Simulation summary

compound & system & theory & zero-point correction to the activation barrier (from the adsorbed state) [eV] & zero-point correction to the transition-state energy (relative to the separated reactants) [eV] & zero-point correction to the adsorption energy before reaction [eV] & zero-point correction to the reaction energy (from the separated reactants to the separated products) [eV] \\
\hline
Cl-covered Si(001)-2×1 & reaction GeH4(g) + Cl* → H* + GeH3Cl(g) (exchange with a surface group; the two bonds swap partners) at a surface Si atom, 2.36 nm² cell & r²SCAN+rVV10 & 0.00 & 0.02 & 0.02 & 0.03 \\